Mn3Zn [P4/mmm, no. 123]
functional: DFT-r2SCAN
magnetization: 0.76 T
P(EF): -2 %

LuBiO3 [Pnma]
functional: DFT-r2SCAN
B0: 136 GPa